{"formula": "F/δ-Ni₂Si(100), Ni-terminated, axes b < a < c", "case": "slab area 1.05 × 10⁻¹⁴ cm² per cell", "xc": "r²SCAN+rVV10//rev-vdW-DF2", "remark": "not checked against measurements; the surface itself rearranges; at best metastable in rev-vdW-DF2; may be far too high, as forms that rebuild the surface were set aside", "mean formation energy per adsorbate (13.4 per nm², against F2(g)) [eV]": -3.38}
{"formula": "Ti₈C₅", "sg": "R-3m", "case": "structure optimized with r2SCAN", "xc": "r²SCAN + Boltzmann transport with a constant mean free path", "remark": "this method missed its lab check; the bands' parts of the mean Hall coefficient nearly cancel, so unequal scattering could change even its sign", "ordinary weak-field Hall coefficient at 295 K (negative if electron-like) (field along a) [×10⁻¹⁰ m³/C]": 3.57, "ordinary weak-field Hall coefficient at 295 K (negative if electron-like) (field along c) [×10⁻¹⁰ m³/C]": 3.45, "ordinary weak-field Hall coefficient at 295 K (negative if electron-like) (averaged over directions) [×10⁻¹⁰ m³/C]": 3.53}
{"formula": "amorphous Ta2O5 with 4.7 OH per nm²", "case": "full inhibitor layer of pyridine (bound by pyridine → pyridine*), 1.27 nm² cell, 1.6 molecules per nm²", "xc": "HSE06-D3(BJ)//r²SCAN+rVV10", "remark": "r2SCAN+rVV10 missed its lab check on layers' densities and losses; one more molecule would fit; one patch of a glass that a learned potential made; the slab has a lower form", "mean reaction energy per molecule [eV]": -1.43, "reaction energy of putting back the most weakly held molecule [eV]": -1.31}
{"formula": "anatase TiO₂ supercell of 16 formula units with 1 Ga substituting for Ti and 1 Cl for O", "case": "most stable arrangement identified, P1 cell fully relaxed at 0 GPa, ideal anatase axis convention with a ≤ b", "xc": "r²SCAN+rVV10", "remark": "not checked against measurements", "lattice constant a [Å]": 3.759, "lattice constant b [Å]": 3.810, "lattice constant c [Å]": 9.687, "volume per formula unit [Å³]": 34.69, "largest deviation of a cell angle from 90° [degrees]": 0.4}
{"formula": "dissociative electron ionisation of an isolated HfCl₃(NH₂) molecule into HfCl₃⁺, neutral NH₂ and 2 outgoing electrons", "xc": "B2GP-PLYP-D3(BJ)//ωB97X-D3(BJ)", "remark": "not checked against measurements", "thermochemical threshold energy at 0 K [eV]": 12.42}
{"formula": "zinc-blende InP", "sg": "F-43m", "case": "Cu on In's site, in its lowest form at each charge", "xc": "r2SCAN", "relaxation volume (charge 0) [Å³]": -18.5, "slope of the formation energy with tensile biaxial strain in the (001) plane (charge 0) [meV/%]": 72, "slope of the formation energy with tensile strain under uniaxial stress along [110] (charge 0, minimum over orientations) [meV/%]": 30, "slope of the formation energy with tensile strain under uniaxial stress along [110] (charge 0, maximum over orientations) [meV/%]": 41}
{"formula": "H/AlN(0001)", "case": "reaction Al(CH3)3(g) + H* → Al(CH3)2* + CH4(g) (exchange with a surface group; the molecule's C atom bonds to the surface group's H atom, and the rest of the molecule stays on the surface) at a surface Al atom, θ_H = 0.75 ML, cell area 1.00 nm²", "xc": "r²SCAN+rVV10", "remark": "not checked against measurements; other bonds change too", "reaction energy (from the separated reactants to the separated products) [eV]": -1.88, "reaction energy (from the separated reactants to the adsorbed products, before desorption) [eV]": -1.99, "desorption energy of the gaseous product [eV]": 0.11}
{"formula": "reaction CH4* → CH3* + H* on Al-terminated RuAl(100) precovered with 7.4 CH3 per nm²", "case": "slab area 1.07 × 10⁻¹⁴ cm² per cell", "xc": "r²SCAN+rVV10//rev-vdW-DF2", "remark": "not checked against measurements; the layer rearranges into a higher form than its reference, and a lower one may exist", "reaction energy (each species adsorbed separately) [eV]": 0.60}
{"formula": "Y monomer on monolayer MoS₂", "xc": "transition-state theory on HSE06//r²SCAN+rVV10 with r²SCAN+rVV10's prefactor", "remark": "the same calculation in r2SCAN+rVV10 missed its lab check on barriers; the program warned about an electronic state", "rate per path of hopping in the easiest direction (25 °C) [s⁻¹]": 4.4e+08, "rate per path of hopping in the easiest direction (100 °C) [s⁻¹]": 2.8e+09, "rate per path of hopping in the easiest direction (250 °C) [s⁻¹]": 2.4e+10, "rate per path of hopping in the easiest direction (400 °C) [s⁻¹]": 7.7e+10}
{"formula": "bare Si(100) slab with p(2×2) dimer buckling", "case": "surface Si atom (bonded to 3 Si, and to Hf of the adsorbate; 0.2 Å below the adsorbate-free surface's top heavy atom; one of 2 alike) beside the adsorbed product of the step HfCl4 → HfCl3* + Cl*, coverage = 0.85/nm2", "xc": "r²SCAN+rVV10", "remark": "the product may have lower forms", "shortest bond length Si-Si [Å]": 2.37, "longest bond length Si-Si [Å]": 2.40, "bond length Si-Hf (to the adsorbate) [Å]": 2.73}
{"formula": "bare C54-TiSi2(001)", "case": "reaction MoO2Br2 → MoO2* + Br* + Br* (in which further bonds part too), 1.57 nm² cell, gas at 10 Pa", "xc": "transition-state theory on optB88-vdW//r²SCAN+rVV10", "remark": "r2SCAN+rVV10 missed its lab check on sticking probabilities; a lower path may exist; includes a rearrangement of the surface; its electronic state is in doubt; other bonds change too; the slab has a lower form", "Arrhenius activation energy of the reaction from the adsorbed state (250 °C) [eV]": 0.13, "log10 of the rate constant of the reaction from the adsorbed state in s⁻¹ (250 °C)": 12.1}
{"formula": "substitutional fluorine impurity (F_O) in an amorphous oxide of In and Ga in the atomic ratio 1:1", "case": "3-fold O site, pre-defect distances 1.88/1.93 Å to Ga and 2.17 Å to In", "xc": "DD-PBE0", "remark": "a learned potential made the glass; not checked against measurements; one site in one model; includes a lasting rearrangement of the glass", "reaction energy of filling the O vacancy (negative if favourable) (from ½F2, charge 0 when empty and +1 when filled, Fermi level at the conduction band minimum) [eV]": -4.66, "reaction energy of filling the O vacancy (negative if favourable) (from ½F2, charge +2 when empty and +1 when filled, Fermi level at the conduction band minimum) [eV]": -4.72}
{"formula": "the reaction PF* → F* + P* on Co(0001)", "xc": "harmonic transition-state theory on r²SCAN+rVV10//rev-vdW-DF2", "remark": "the same calculation in rev-vdW-DF2 missed its lab check on barriers", "log10 of the forward rate constant in s⁻¹ (200 °C)": 5.1, "log10 of the forward rate constant in s⁻¹ (300 °C)": 6.5, "log10 of the forward rate constant in s⁻¹ (400 °C)": 7.5, "log10 of the backward rate constant in s⁻¹ (300 °C, per site at unit coverages)": 2.3}
{"formula": "amorphous indium gallium zinc oxide with an atomic ratio of In:Ga:Zn = 2:1:1", "case": "Zn atom (bonded to 4 O; 2.85 Å from the defect) at interstitial H (charge +1; as a hydroxyl; nearest metals Zn at 2.2 Å, Ga at 2.4 Å, Zn at 2.4 Å, In at 2.6 Å and In at 2.8 Å)", "xc": "HSE06 on r²SCAN geometries", "remark": "such values missed their lab check; a learned potential made the glass", "quadrupole coupling C_Q of ⁶⁷Zn [MHz]": -23.1}
{"formula": "the aqueous cleavage of the Ge-F bond of [GeF4-F]⁻ by acid hydrolysis with H3O⁺", "case": "3 further explicit waters, etchant at 1 mol/L, associative path", "xc": "LC-ωPBE-D3(BJ)/SMD//B3LYP-D4", "remark": "this method missed its lab check; the change with temperature is unreliable", "log10 of the Eyring rate per bond in s⁻¹ (80 °C, 1 mol/L of etchant)": 1.9, "log10 of the Eyring rate per bond in s⁻¹ (160 °C, 1 mol/L of etchant)": 2.0}
{"formula": "the gas-phase reaction AlH(CH3)F → AlH(CH3) + F", "xc": "a collision-limit estimate on ωB97M(2)//PBE0-D3(BJ) with Lindemann falloff", "remark": "not checked against measurements", "log10 of an upper bound on the rate constant in s⁻¹ (300 °C, in 100 Pa of N2)": -43.7}
{"formula": "gas-phase dissociative electron attachment e⁻ + In(OMe) → In⁻ + OCH3", "xc": "B2GP-PLYP-D3(BJ)//ωB97X-D3(BJ)", "remark": "not checked against measurements; an atom's spin-orbit lowering may be too small", "thermochemical threshold energy at 0 K [eV]": 3.25}
{"formula": "reaction Zn(O₂CH)₂(g) → Zn(O₂CH)(g) + O₂CH(g)", "xc": "r²SCAN-D4//ωB97X-D3(BJ)", "remark": "not checked against measurements", "bond dissociation energy at 0 K [eV]": 4.18}
{"formula": "fcc Ir Σ3 [1-10] ATGB with (11-1)/(-1-15) planes", "xc": "r²SCAN + Landauer transport", "remark": "this method missed its lab check", "specific resistance [fΩ m²]": 0.502, "mean electron reflection probability (incident from the (11-1) grain) [%]": 47.7, "mean electron reflection probability (incident from the (-1-15) grain) [%]": 51.5, "Landauer conductance per area [×10¹⁵ S/m²]": 0.9883}
{"formula": "gaseous Al(NEtMe)2", "case": "name: bis(ethylmethylamido)aluminium", "xc": "binary-encounter-Bethe (BEB) theory on Hartree-Fock orbitals with an ωB97M-V threshold", "remark": "not checked against measurements", "total electron-impact ionization cross section at 8 eV [Å²]": 0.221, "total electron-impact ionization cross section at 10 eV [Å²]": 0.835, "total electron-impact ionization cross section at 12 eV [Å²]": 1.75, "total electron-impact ionization cross section at 15 eV [Å²]": 3.71, "total electron-impact ionization cross section at 20 eV [Å²]": 8.73, "total electron-impact ionization cross section at 30 eV [Å²]": 16.2}
{"formula": "an isolated pair of neutral As and Re atoms", "case": "lowest electronic state found", "xc": "scalar-relativistic r²SCAN", "highest occupied orbital energy (0.35 Å apart) [eV]": -2.61, "highest occupied orbital energy (0.4 Å apart) [eV]": -2.92, "highest occupied orbital energy (0.45 Å apart) [eV]": -2.99, "highest occupied orbital energy (0.5 Å apart) [eV]": -3.47, "highest occupied orbital energy (0.6 Å apart) [eV]": -4.51, "highest occupied orbital energy (0.7 Å apart) [eV]": -4.53}
{"formula": "the reaction CH3C(CH2)NH2* → CH3C(CH2)NH* + H* on Si-terminated NiSi2(111)", "xc": "harmonic transition-state theory on RPBE//rev-vdW-DF2", "log10 of the forward rate constant in s⁻¹ (200 °C)": 7.5, "log10 of the forward rate constant in s⁻¹ (300 °C)": 8.4, "log10 of the forward rate constant in s⁻¹ (400 °C)": 9.0, "log10 of the backward rate constant in s⁻¹ (300 °C, per site at unit coverages)": 5.9, "log10 of the reaction probability per collision from the gas (300 °C)": -6.2}
{"formula": "parallel bilayer of MgCl2 on H-MoTe2 midway between AbA BcA and AbA CaB stacking", "case": "stacking written from the bottom layer up, anion sites capitalized, lattice mismatch fully accommodated by strain", "xc": "HSE06-D3(BJ) on r²SCAN+rVV10 geometries", "remark": "not checked against measurements; sensitive to the layer spacing, which this method didn't relax", "energy relative to AbA BcA stacking [meV per unit cell]": 20.28}
{"formula": "*SiH₃Cl → *SiH₂Cl + *H over Cu(111)", "xc": "harmonic transition-state theory on optB88-vdW//rev-vdW-DF2", "remark": "the same calculation in rev-vdW-DF2 missed its lab check on barriers", "log10 of the forward rate constant in s⁻¹ (200 °C)": 13.0, "log10 of the forward rate constant in s⁻¹ (300 °C)": 13.0, "log10 of the forward rate constant in s⁻¹ (400 °C)": 13.0, "log10 of the backward rate constant in s⁻¹ (300 °C, per site at unit coverages)": 9.0, "log10 of the reaction probability per collision from the gas (300 °C)": -0.8}